Simulation summary

* CoFe14Mn (space group Cmmm, No. 65), +1% strain along the [100] axis, no transverse cell relaxation: GGA-PBEsol density of states within about 0.4 eV of the Fermi level 0.985 states/eV per atom, spin polarisation near the Fermi level 31.34 %, largest spin moment on one atom 2.312 μB, energy relative to the unstrained cell 1.048 meV/atom, uniaxial stress, positive in tension 3.125 GPa